compound & space group & system & theory & remark & result \\
\hline
H12Si108 model of a-Si:H with 10% H & - & reaction Si-H + NH3 → Si-NH2 + H2 of one molecule with one Si-H bond, one typical site, bond length 1.5 Å, first shell of attacked Si: H 1.50 Å, Si 2.30 Å, Si 2.32 Å, Si 2.32 Å, first shell of leaving H: 1 Si & transition-state theory on r2SCAN+rVV10 & not checked against measurements; a learned potential made the glass; other bonds change too; may be several orders of magnitude too high; the highest of 2 saddles; includes the molecule's move from another atom, where it may react more easily; no tunnelling or back reaction & log10 of the first-order rate constant in s⁻¹ at 25 °C for a molecule adjacent to the bond -11.7 \\
initially clean amorphous InGaZnO4 after adsorption of 3.4 HCl/nm² & - & removal of one surface atom as GaCl3(g), A = 1.16 nm² per surface cell & RPBE//r2SCAN+rVV10 & not checked against measurements; a rebuilt layer, which a real surface needn't reach; an upper bound; one patch of a glass that a learned potential made & removal energy at the easiest site found, with any ligands taken from the surface 3.82 eV \\
an O vacancy with 2 N in place of 2 O beside it near the interface of amorphous HfO2 on amorphous InGaZn4O7 & - & 0.6 Å into the amorphous InGaZn4O7 from interface 1 & HSE06 & one site in one model & net spin moment, q = +5 3 μ_B; largest Hirshfeld atomic magnetic moment, on N, in charge state +5 1.17 μ_B \\
rutile GeO2 & - & Os_Ge defect, charge 0, spin 1, about D2h symmetry, nucleus: Ge with 6 O at 1.86 to 1.91 Å, 3.46 Å from the atom with the most spin, mean of 4 alike & PBEsol on HSE06 geometries & the isotropic part lacks core polarization & ⁷³Ge Fermi contact hyperfine interaction -5.01 MHz; ⁷³Ge axial hyperfine parameter b (defined by A∥ = a + 2b) -0.21 MHz \\
Ta2C & P-3m1, no. 164 & bound B–vacancy pair, with the vacancy on the C site,, B–Ta coordination number 6, E_f(V_C) included, reference states: rhombohedral α-B and elemental C & r2SCAN+rVV10 on rescaled r2SCAN geometries & not checked against measurements & solution energy without ZPE correction 0.61 eV \\
a-HfO2 with F coverage of 6.7 nm⁻² & - & surface Hf atom (bonded to 3 O and 3 F, and to O of the adsorbate; 2.7 Å below the adsorbate-free surface's top heavy atom) beside intact adsorbed MeOH, surface coverage 0.84 nm⁻² & r2SCAN ΔSCF on r2SCAN+rVV10 geometries & its lab check passed, but had no case like this; one small patch, and a learned potential made the glass; the surface is metastable, as it has a lower form; a bond of the surface opens; less sure for a transition metal in a compound & Hf 4f7/2 binding energy shift relative to the substrate peak 0.68 eV; initial-state part of BE(Hf 4f7/2) − BE(substrate Hf 4f7/2) 0.45 eV; relaxation contribution to the Hf 4f7/2 chemical shift with respect to the substrate peak 0.23 eV \\
amorphous InGaO_x (In/Ga = 1/5) & - & O atom (bonded to 3 Ga; 3.98 Å from the defect) at interstitial H (charge -1; as a hydroxyl; nearest metals Ga at 2.4 Å, Ga at 2.5 Å, In at 2.6 Å, Ga at 3.0 Å and Ga at 3.1 Å) & r²SCAN & not checked against measurements; a learned potential made the glass; metals trap two of the electrons, and in HSE06 such forms are almost never as stable as charge +1; without the cell's charged background, about 0.2 eV higher per unit of positive charge; with the core hole its sign may differ & initial-state chemical shift of the O 1s binding energy from its mean in the defect-free film 0.32 eV; change in the atom's initial-state O 1s binding energy on introducing the defect -0.04 eV \\
wurtzite ZnO & P63mc & N on O's site next to interstitial H, net spin 1 μB at charge +1 and 0 μB at charge 0, in a metastable form at charge 0 & HSE06 & one vibration describes it poorly; such values missed their lab check & effective mode energy in charge state +1, one-dimensional +1/0 configuration coordinate 35 meV; Huang–Rhys factor in charge state 0, starting from the geometry of charge state +1 23; effective mode energy in charge state 0, one-dimensional +1/0 configuration coordinate 40 meV; photoluminescence linewidth at 0 K for recombination of a conduction-band electron with the defect in charge state +1 0.36 eV \\
Ag & Fm-3m & Be migration by the vacancy mechanism, on Ag's site, paired with a vacancy of Ag & PBEsol on r2SCAN geometries & the same calculation in r2SCAN missed its lab check on differences between solutes & Ea for diffusion, equilibrium cv 1.39 eV; activation energy of diffusion at a fixed vacancy concentration 0.40 eV \\
antimony-doped 2H-MoSe2 (P63/mmc) at a doping level of 3.2×10²⁰ atoms/cm³ (1% Se-site substitution) & - & bulk layered structure, periodically repeated neutral impurities, r2SCAN+rVV10 lattice of the pure host, spin-orbit coupling not included & LAK on r2SCAN+rVV10 geometries & not checked against measurements & energy of the electron valley a fraction 0.25 from K toward H, referenced to the CBM, undoped host 0.172 eV; variation with doping of Ec − E_CBM for the valley at 0.25 of the way from K to H 0.009 eV; energy separation of the K valence valley below the VBM in the pristine host 0.315 eV; change on doping of the energy by which the K valence valley sits below EV -0.061 eV \\
complex of one nitrogen vacancy and 2 fluorine atoms near the interface of Al2O3 on GaN(0001) & - & 0.9 Å from the Al2O3/N-face GaN(000-1) interface (interface 2), on the GaN side & HSE06 & one site in one model; a lower state of another sort isn't counted; includes a wider rearrangement of the stack; its depth differs with its charge; not checked against measurements & binding energy (positive if bound) relative to 2 separate atoms of interstitial F 5.1 Å into the GaN (Fermi level at the VBM of GaN) 6.63 eV \\
amorphous InGaO_x (In/Ga = 2/1) & - & In atom (bonded to 6 O at 2.02 to 2.57 Å), pristine, quenched model 5 & LAK on r2SCAN geometries & such values missed their lab check, which had only other elements; a learned potential made the glass & ¹¹⁵In NQCC (C_Q) -315 MHz \\
reaction of adsorbed HF with adsorbed O to form adsorbed OH and adsorbed F on rhodium (100) & - & - & optB88-vdW//rev-vdW-DF2 & the same calculation in rev-vdW-DF2 missed its lab check; a lower minimum lies just before the saddle; the saddle is mainly another motion than the bond's breaking; the top lies below the separated reactants or products & ETS − EIS, with the reactants adsorbed separately as the initial state -0.06 eV \\
neutral Si atom interacting with a neutral Ti atom in vacuum & - & lowest state found, impact parameter b = 0, vs. Ecm & scalar-relativistic CCSD(T) & not checked against measurements; less sure, as one determinant describes the pair poorly & turning-point distance for a collision energy of 100 eV 0.927 Å \\
GaN(0001) surface precovered with 3/4 ML NH2 and 1/4 ML NH3 atop Ga, with 3.8 HCl per nm² then adsorbed & - & A = 1.05 nm² per surface cell & HSE06//r2SCAN+rVV10 & a rebuilt layer, which a real surface needn't reach; the polar slab has an unscreened field & ΔV_vac relative to the unmodified surface, referenced to the bulk-like potential in the slab interior 1.39 eV \\
fluorine-passivated anatase TiO2(101), 5.2 terminal + 5.2 bridging F per nm² & - & O atom (bonded to C, and to Ti of the surface) of intact adsorbed acetylacetone (enol), surface coverage 0.86 nm⁻² & PBEsol ΔSCF on r2SCAN+rVV10 geometries & not checked against measurements; a bond of the surface opens & ΔBE(O 1s) relative to gas-phase acacH (O bonded to C) 1.18 eV \\
third first-order saddle point in the H2SO5-driven aqueous oxidation of the Ge-Si bond of the SiGe cluster model GeH(OH)2-SiH3 & - & 3 further explicit waters, etchant at 1 mol/L, its parts already together, multistep oxidation; at this point: Ge-O forms, O-O breaks and 3 H transfers & ωB97M-V/SMD//B3LYP-D4 & - & Wiberg bond index of the Ge–Si bond to the leaving group 0.14; IAO-derived charge of the germanium center 0.68 e; intrinsic atomic orbital (IAO) charge of the departing silicon 0.93 e; Ge-O WBO (bond being formed) 0.18 \\
Al2O3 on (0001) 4H-SiC & - & Al atom (bonded to 2 O at 1.74 to 1.78 Å and 1 C at 1.90 Å; 2.9 Å from the defect's centre; 0.4 Å into the amorphous Al2O3 from the interface at the C face (000-1) of 4H-SiC) at an O vacancy (charge +2; 1.8 Å into the amorphous Al2O3 from the interface at the C face (000-1) of 4H-SiC) in a stack & r2SCAN ΔSCF on HSE06 geometries & atoms' shifts narrowly missed their lab check; one small model of the interface; includes a wider rearrangement of the stack; atoms move off their sites; the frozen core made Al's shifts 12% off in test molecules & EB(Al 2p, with defect) − EB(Al 2p, same atom without defect) 0.90 eV \\
gas-phase ligand-exchange reaction WO2Cl2 + BBr3 → WO2BrCl + BBr2Cl & - & - & ωB97X-D3(BJ) & - & W–Cl interatomic distance for the bond that reacts in the first reactant 2.25 Å; W-Cl Mayer BO (reacting bond, reactant 1) 1.09; Hirshfeld atomic charge on tungsten in reactant 1 0.78 e; R_B–Br (reacting bond in reactant 2) 1.89 Å; Mayer bond order of the reacting B-Br bond in the second reactant 1.38; Hirshfeld charge of the boron atom in the second reactant 0.09 e \\
bare GaAs(110) following fluorine adsorption, 11.8 × 10¹⁴ cm⁻² F added & - & A = 1.35 nm² per surface cell & rev-vdW-DF2//r2SCAN+rVV10 & a rebuilt layer, which a real surface needn't reach; r2SCAN+rVV10 missed its lab check on level shifts & ΔV_vac relative to the unmodified surface, referenced to the bulk-like potential in the slab interior 1.72 eV \\
reaction ScCp2Cl(g) + SiH3CH3(g) → ScSi(s) + 29/14 CpH(g) + 9/14 CH4(g) + HCl(g) & - & - & ωB97M(2) with measured sublimation enthalpies and rev-vdW-DF2's formation energy of the solid & the same calculation in ωB97M-V missed its lab check & reaction enthalpy at 298 K 2.78 eV \\
bare rutile SnO2(110) & - & ordered monolayer of the carboxylic acid C7H5F9O2 (R-COOH → RCOO* + H*, R = 1H,1H,2H,2H-perfluorohexyl, H* on a surface anion), 1.86 × 10¹⁴ molecules/cm², 2 per cell & optB88-vdW on rev-vdW-DF2 geometries & not checked against measurements; sensitive to the slab's thickness & ΔE_rxn per molecule (vs uncoated surface + gas, negative if favourable) -3.39 eV \\
interstitial hydrogen in amorphous indium gallium zinc oxide (In:Ga:Zn = 1:3:6) & - & 154-atom cell, configuration 1, Fermi energy at the conduction band edge, ½H2 reference & HSE06 & a learned potential made the glass; the activation energy is too high, to judge by measurements & ΔEf(min) + ΔEm(long-range) for charge state +1 0.35 eV \\
ordered Ga0.25Al0.75P & P-43m, no. 215 & Pb_Ga defect, atomically ordered alloy & DD-RSH-CAM & this method missed its lab check & most positive thermodynamically stable charge state 1 e; minimum stable charge q_min -1 e \\